First-principles data

[GGA-PBEsol] CuPd2Sc (100) (I4/mmm), thickness t = 10.1 Å: near-Fermi-level density of states (DOS, window half-width ≈ 0.2 eV) = 0.438 states/eV per atom
[GGA-PBEsol] In2Ca2Sr2N (110) (I4_1/amd), thickness t = 5.5 Å: near-Fermi-level density of states (DOS, window half-width ≈ 0.2 eV) = 0.817 states/eV per atom
[r2SCAN+rVV10+SOC] IrZrHf2N (110) (Cmcm), thickness t = 12.4 Å: near-Fermi-level density of states (DOS, window half-width ≈ 0.2 eV) = 0.585 states/eV per atom
[BEEF-vdW] SnHgCa (10-10) (P6_3mc), thickness t = 8.3 Å: near-Fermi-level density of states (DOS, window half-width ≈ 0.2 eV) = 0.635 states/eV per atom
[GGA-PBEsol] Al2Co2Ti (R3m): near-Fermi-level density of states (DOS, window half-width ≈ 0.2 eV) = 0.942 states/eV per atom, spin polarization P close to the Fermi level = -21.49 %, Hill-averaged shear modulus G_H = 37.94 GPa, Hill-averaged Young's modulus = 104.5 GPa, elastic modulus C11 = 217.4 GPa, elastic modulus C12 = 76.55 GPa
[GGA-PBEsol] NbZr2Hf2N5 (I4mm): near-Fermi-level density of states (DOS, window half-width ≈ 0.2 eV) = 0.299 states/eV per atom, Hill-averaged shear modulus G_H = 165.3 GPa, Hill-averaged Young's modulus = 415.4 GPa, elastic modulus C11 = 509.1 GPa, elastic modulus C12 = 245.0 GPa, elastic modulus C13 = 110.4 GPa
[GGA-PBEsol] Sn2Zn2Y (001) (Cmcm), thickness t = 6.5 Å (remark: doubtful): near-Fermi-level density of states (DOS, window half-width ≈ 0.2 eV) = 0.695 states/eV per atom
[LDA] NiV (110) (P4/mmm), thickness t = 7.0 Å: near-Fermi-level density of states (DOS, window half-width ≈ 0.2 eV) = 1.567 states/eV per atom
[r²SCAN] ULi2N2 (10-11) (P-3m1), thickness t = 10.5 Å: near-Fermi-level density of states (DOS, window half-width ≈ 0.2 eV) = 0.244 states/eV per atom, spin polarization P close to the Fermi level = 99.96 %, maximum spin magnetic moment on a single atom = 1.914 μB
[MS-PBEl] HfSeTe (P2_1/m): near-Fermi-level density of states (DOS, window half-width ≈ 0.2 eV) = 0.093 states/eV per atom
[HSE] WSTe (F-43m), (001) surface, 15.2 Å film: near-Fermi-level density of states (DOS, window half-width ≈ 0.2 eV) = 0.486 states/eV per atom
[HSE] Al3PtRhRu (010) (Amm2), thickness t = 4.2 Å: near-Fermi-level density of states (DOS, window half-width ≈ 0.2 eV) = 0.419 states/eV per atom
[HSE] ZnSr2Ba2 (001) (I4/mmm), thickness t = 13.4 Å: near-Fermi-level density of states (DOS, window half-width ≈ 0.2 eV) = 1.168 states/eV per atom
[MS0] AlGa2Ca4 (10-11) (R-3m), thickness t = 8.7 Å: near-Fermi-level density of states (DOS, window half-width ≈ 0.2 eV) = 1.138 states/eV per atom
[r2SCAN+rVV10] Sc5Co (C2/m), (100) surface, 15.2 Å film: near-Fermi-level density of states (DOS, window half-width ≈ 0.2 eV) = 1.263 states/eV per atom
[r2SCAN+rVV10] Ga2Ni4Y2Sr (C2/m): near-Fermi-level density of states (DOS, window half-width ≈ 0.2 eV) = 0.566 states/eV per atom
[HSE] Sc6Au5Ga (Cmmm), (010) surface, 7.1 Å film (remark: doubtful): near-Fermi-level density of states (DOS, window half-width ≈ 0.2 eV) = 0.538 states/eV per atom
[MVS] Mo2N (100) (Pmmn), thickness t = 7.2 Å: near-Fermi-level density of states (DOS, window half-width ≈ 0.2 eV) = 0.637 states/eV per atom
[GGA-PBEsol] HfRhCuAl (F-43m): near-Fermi-level density of states (DOS, window half-width ≈ 0.2 eV) = 0.592 states/eV per atom, average Fermi velocity = 4.172 10⁵ m/s, Hill-averaged shear modulus G_H = 41.78 GPa, Hill-averaged Young's modulus = 116.0 GPa, elastic modulus C11 = 209.1 GPa, elastic modulus C12 = 155.2 GPa
[r²SCAN] Pd2B (Pnnm), (010) surface, 7.6 Å film (remark: doubtful): near-Fermi-level density of states (DOS, window half-width ≈ 0.2 eV) = 0.294 states/eV per atom
[SOGGA] Ga3Ba, (10-11) slab, ~7 Å thick: near-Fermi-level density of states (DOS, window half-width ≈ 0.2 eV) = 0.653 states/eV per atom
[MS0] LaNbPO (P4/nmm): near-Fermi-level density of states (DOS, window half-width ≈ 0.2 eV) = 0.464 states/eV per atom
[GGA-PBEsol] ZnAgMg2Ba (100) (I4mm), thickness t = 6.8 Å (remark: doubtful): near-Fermi-level density of states (DOS, window half-width ≈ 0.2 eV) = 0.772 states/eV per atom
[r2SCAN+SOC] YTaAl (P4/nmm): near-Fermi-level density of states (DOS, window half-width ≈ 0.2 eV) = 0.634 states/eV per atom